Calculated properties

RbAlBrCl5 (space group #1) | r²SCAN | mean distance from Cl to its nearest neighbour 2.169 Å
RbC (space group #189) | r²SCAN (remark: without LO-TO splitting) | highest zone-center phonon frequency 1884 cm⁻¹
γ-TiCu (space group #129), biaxial ε∥ = +3%, (110) plane | r²SCAN (remark: without LO-TO splitting) | highest zone-center phonon frequency 294 cm⁻¹
Ti6PdAs2 (space group #189) | PET-OMat-S (machine-learned potential) | elastic constant C44 69.50 GPa | Poisson's ratio (Hill average) 0.313 | longitudinal speed of sound in a polycrystal 5.853 km/s | transverse speed of sound in a polycrystal 3.053 km/s | elastic Debye temperature 400.0 K
Sr3PtO4 (space group I4/mmm) | MACE-MPA-0 (machine-learned potential) | formation energy -2.24 eV per atom
Zn4SeTe3 (space group #160) | HSE06 | mean electron effective mass 0.14 electron masses
Ag2Al (space group #15) | r²SCAN | density of states within about 0.2 eV of the Fermi level 0.293 states/eV per atom
W2SnS5Te (space group #8) | r2SCAN+rVV10 | lattice constant a 17.28 Å | lattice constant b 3.341 Å | lattice constant c 7.171 Å | density 6.571 g/cm³ | mean distance to the nearest neighbour 2.470 Å | β of the conventional cell 109.0 °
CsCl-type ruthenium monoaluminide, uniaxial strain ε = -1.2% along [001] | HSE06 | density of states within about 0.2 eV of the Fermi level 0.621 states/eV per atom | mean Fermi velocity 6.782 10⁵ m/s
Ag5Sn (space group R32), +3.6% biaxial strain in the (10-10) plane | HSE06 | computed band gap 0.00 eV
Zn2Y (space group P6/mmm) | PBEsol | lowest optical phonon at the zone centre (negative if imaginary) 123.9 cm⁻¹
magnesium scandium selenide (MgSc2Se4) (space group #121), at the lattice parameters of MgAl2Se4 | LDA | lowest optical phonon at the zone centre (negative if imaginary) 42.17 cm⁻¹ | mean electronic relative permittivity 6.904 | long-wavelength refractive index (mean over directions) 2.627 | birefringence (extraordinary less ordinary index) -0.038
BaAu2P2 (space group I4/mmm) | HSE06 | computed band gap 0.00 eV
Ag4Si (space group Cmmm), on the lattice of Pd4Si | r2SCAN+SOC | computed band gap 0.00 eV
TiCuZnIn (space group #216) | HSE06 (remark: without LO-TO splitting) | highest zone-center phonon frequency 212 cm⁻¹
K2Li2SnTe4 (space group #42) | PBEsol (remark: doubtful) | mean electronic relative permittivity 6.944 | long-wavelength refractive index (mean over directions) 2.635